ScAl3N4 [P3m1] / GGA-PBEsol (remark: without LO-TO splitting) / highest Γ-point phonon frequency: 795 cm-1
GaCu2ScO4 [P312, #149], +1.5% biaxial strain in the (0001) plane / GGA-PBEsol / unit cell dimension a: 5.437 Å / unit-cell edge length c: 11.30 Å / density ρ: 5.266 g/cm3 / mean nearest-neighbour (NN) spacing: 1.887 Å / min. O–1NN distance: 1.824 Å / longest O–neighbour distance in the first coordination sphere: 2.135 Å